| Formula | Symmetry | Theory | CIE 1976 a,b chroma | L* | a* (+ red, − green) | CIE 1976 colour parameter b* | Minimum ħω_p over polarizations [eV] | Intermediate principal plasma energy normalized to the largest |
|---|---|---|---|---|---|---|---|---|
| hexagonal Mn₃Ge | - | r2SCAN | 2 | 76 | 1 | 2 | 2.58 | 0.94 |
| Zr₃Fe₂Si₃ (zirconium iron silicide) | Cmcm | r2SCAN | 2 | 74.7 | 0.00 | 2 | 1.48 | 0.95 |
| TiSBr | Pmmn | r2SCAN+D4 | 5 | 56 | -3 | -4 | 0.16 | 0.38 |
| cobalt monotelluride | P6₃/mmc | r2SCAN+rVV10 | 5 | 75.2 | 3 | 4 | 1.85 | 0.95 |